Calculated properties

LDA run on ordered Ta0.5Nb0.5C (R-3m, #166), Va_Nb^0 defect, supercell of 28 atoms finished: average displacement of first-nearest-neighbor atoms away from the defect site = 0.033 Å, maximum change in position of a host atom = 0.098 Å
r²SCAN run on stannite Cu2ZnGeS4, Va_Cu^0 defect, supercell of 32 atoms finished: average displacement of first-nearest-neighbor atoms away from the defect site = -0.063 Å, maximum change in position of a host atom = 0.075 Å